Computed values

Task: estimate the r²SCAN, from the elastic constants result for Sr2Zn3As2O2 (#139).
Answer: longitudinal sound velocity vl (polycrystalline average) 4.86 km s⁻¹, shear-wave speed in the polycrystal 2.83 km s⁻¹ and elastic Debye temperature 357 K

Task: estimate the r²SCAN, from the elastic constants result for Cs12Pb11ZnBr24Cl12 (#1).
Answer: longitudinal sound velocity vl (polycrystalline average) 2.37 km s⁻¹, shear-wave speed in the polycrystal 1.23 km s⁻¹ and elastic Debye temperature 121 K

Q: What does r²SCAN+rVV10, from the elastic constants give for In6Se7 (indium selenide) (#11)?
A: The longitudinal sound velocity vl (polycrystalline average) is 3.39 km s⁻¹, the shear-wave speed in the polycrystal is 1.87 km s⁻¹ and the elastic Debye temperature is 209 K.

Task: estimate the r²SCAN+U, from the elastic constants result for Mn16GeSi15O48 (#1).
Answer: longitudinal sound velocity vl (polycrystalline average) 6.38 km s⁻¹, shear-wave speed in the polycrystal 3.58 km s⁻¹ and elastic Debye temperature 518 K

Q: What does r²SCAN, from the elastic constants give for GaSnO2 (gallium tin oxide) (#166)?
A: The longitudinal sound velocity vl (polycrystalline average) is 5.74 km s⁻¹, the shear-wave speed in the polycrystal is 2.98 km s⁻¹ and the elastic Debye temperature is 405 K.

Q: What does r²SCAN, from the elastic constants give for Ti3C2P (P63/mmc)?
A: The longitudinal sound velocity vl (polycrystalline average) is 9.34 km s⁻¹, the shear-wave speed in the polycrystal is 5.57 km s⁻¹ and the elastic Debye temperature is 804 K.

Q: What does r²SCAN+rVV10, from the elastic constants give for Sc3Sb2Se (Immm)?
A: The longitudinal sound velocity vl (polycrystalline average) is 5.11 km s⁻¹, the shear-wave speed in the polycrystal is 2.98 km s⁻¹ and the elastic Debye temperature is 337 K.

Q: What does r²SCAN, from the elastic constants give for TiNbC2 (titanium niobium carbide) (#166)?
A: The longitudinal sound velocity vl (polycrystalline average) is 9.43 km s⁻¹, the shear-wave speed in the polycrystal is 5.74 km s⁻¹ and the elastic Debye temperature is 855 K.

Q: What does r²SCAN, from the elastic constants give for Ba7SrCu16O16 (barium strontium copper oxide) (#121)?
A: The longitudinal sound velocity vl (polycrystalline average) is 4.26 km s⁻¹, the shear-wave speed in the polycrystal is 1.98 km s⁻¹ and the elastic Debye temperature is 259 K.

Q: What does r²SCAN, from the elastic constants give for Ba2MgTeO6 (Fm-3m)?
A: The longitudinal sound velocity vl (polycrystalline average) is 6.01 km s⁻¹, the shear-wave speed in the polycrystal is 3.52 km s⁻¹ and the elastic Debye temperature is 485 K.

Task: estimate the r²SCAN+rVV10, from the elastic constants result for Hg4CdSe4S (#119).
Answer: longitudinal sound velocity vl (polycrystalline average) 3.09 km s⁻¹, shear-wave speed in the polycrystal 1.31 km s⁻¹ and elastic Debye temperature 142 K

Q: What does r²SCAN+rVV10, from the elastic constants give for Zr3TiN4 (zirconium titanium nitride) (#166)?
A: The longitudinal sound velocity vl (polycrystalline average) is 8.46 km s⁻¹, the shear-wave speed in the polycrystal is 4.92 km s⁻¹ and the elastic Debye temperature is 719 K.